Computed values

Ni₂IrAu (P4/mmm, no. 123); DFT (r2SCAN); average volume per atom 13.3 Å3/atom
GaPSe₄ (P222, no. 16); r2SCAN+rVV10; average volume per atom 28.1 Å3/atom